Computed values

[r2SCAN on HSE06 geometries] BN [F-43m], vanadium (V, which isn't a vacancy) on B's site, charge 0, spin 1, about Td symmetry, nucleus: B with 4 N at 1.56 Å, 3.61 Å from the atom with the most spin, mean of 6 alike (remark: in a test radical the isotropic part was over 25% off the all-electron value): isotropic ¹¹B hyperfine coupling constant = 0.16 MHz, A_dip(¹¹B) (A∥ = A_iso + 2A_dip) = 0.57 MHz